Computed values

Within r²SCAN, Cu3POSe3 (No. 8) is found to have a Cu 3d orbital occupancy per atom of 9.8, a Cu 3d-band center vs. VBM (occupied states) of -2.32 eV, a P 3p orbital occupancy per atom of 1.9, a P 3p-band center vs. VBM (occupied states) of -6.61 eV, an O 2p orbital occupancy per atom of 5.0 and an O 2p-band center vs. VBM (occupied states) of -6.13 eV.
CaPd3Bi3 (No. 12) was studied in r²SCAN, where its Pd 4d orbital occupancy per atom equals 9.4, its centre of gravity of the occupied Pd 4d states with respect to the Fermi energy equals -2.93 eV, its Bi 6s orbital occupancy per atom equals 1.8, its centre of gravity of the occupied Bi 6s states with respect to the Fermi energy equals -11.03 eV, its Bi 6p orbital occupancy per atom equals 3.4 and its centre of gravity of the occupied Bi 6p states with respect to the Fermi energy equals -3.09 eV.
BaRhZn2 (No. 63) was studied in r²SCAN, where its Ba 5p orbital occupancy per atom equals 6.0, its centre of gravity of the occupied Ba 5p states with respect to the Fermi energy equals -13.91 eV, its Rh 4d orbital occupancy per atom equals 9.0, its centre of gravity of the occupied Rh 4d states with respect to the Fermi energy equals -2.07 eV, its Zn 3d orbital occupancy per atom equals 10 and its centre of gravity of the occupied Zn 3d states with respect to the Fermi energy equals -7.27 eV.
HfSnS3 (Pnma) was studied in r2SCAN+rVV10, where its Hf 5d orbital occupancy per atom equals 2.6, its Sn 5s orbital occupancy per atom equals 1.8, its Sn 5s-band center vs. VBM (occupied states) equals -5.11 eV, its Sn 5p orbital occupancy per atom equals 1.7, its S 3p orbital occupancy per atom equals 4.6 and its S 3p-band center vs. VBM (occupied states) equals -2.83 eV.
Ag2Pd2RhO6 (C2/m) was studied in r²SCAN, where its O 2p orbital occupancy per atom equals 4.9 and its centre of gravity of the occupied O 2p states with respect to the Fermi energy equals -5.14 eV.
Within r²SCAN, CoRuIr (No. 63) is found to have a Co 3d orbital occupancy per atom of 7.7, a centre of gravity of the occupied Co 3d states with respect to the Fermi energy of -2.70 eV, a Ru 4d orbital occupancy per atom of 7.2, a centre of gravity of the occupied Ru 4d states with respect to the Fermi energy of -3.43 eV, an Ir 5d orbital occupancy per atom of 7.8 and a centre of gravity of the occupied Ir 5d states with respect to the Fermi energy of -4.01 eV.
Within r²SCAN, KPrP4O12 (No. 15) is found to have a K 3p orbital occupancy per atom of 6.0, a K 3p-band center vs. VBM (occupied states) of -11.12 eV, a Pr 5d orbital occupancy per atom of 1.1, a Pr 5d-band center vs. VBM (occupied states) of -3.51 eV, a P 3p orbital occupancy per atom of 1.1 and a P 3p-band center vs. VBM (occupied states) of -5.68 eV.
Ti6GaN (No. 148) was studied in r²SCAN, where its N 2p orbital occupancy per atom equals 4.2 and its centre of gravity of the occupied N 2p states with respect to the Fermi energy equals -5.43 eV.
Within r²SCAN, KNa4GaO4 (No. 61) is found to have an O 2p orbital occupancy per atom of 5.2 and an O 2p-band center vs. VBM (occupied states) of -0.81 eV.
Within r2SCAN+rVV10, C13H10ClFO3S2 (P-1) is found to have a C 2p orbital occupancy per atom of 2.6, a C 2p-band center vs. VBM (occupied states) of -5.39 eV, a H 1s orbital occupancy per atom of 0.7, a H 1s-band center vs. VBM (occupied states) of -5.47 eV, an O 2p orbital occupancy per atom of 4.4 and an O 2p-band center vs. VBM (occupied states) of -3.68 eV.
Within r²SCAN, La2RhGa2 (No. 12) is found to have a Ga 4s orbital occupancy per atom of 1.1, a centre of gravity of the occupied Ga 4s states with respect to the Fermi energy of -6.39 eV, a Ga 4p orbital occupancy per atom of 2.0 and a centre of gravity of the occupied Ga 4p states with respect to the Fermi energy of -2.07 eV.
Within r²SCAN, Pd6Au5As (No. 71) is found to have a Pd 4d orbital occupancy per atom of 9.3, a centre of gravity of the occupied Pd 4d states with respect to the Fermi energy of -2.64 eV, an Au 5d orbital occupancy per atom of 9.7, a centre of gravity of the occupied Au 5d states with respect to the Fermi energy of -3.98 eV, an As 4s orbital occupancy per atom of 1.6 and a centre of gravity of the occupied As 4s states with respect to the Fermi energy of -12.15 eV.